{"formula": "AlGaBN3", "sg": "#156", "case": "pressure: 7.5 GPa", "xc": "GGA-PBEsol", "CBM effective mass [m_e]": 0.40}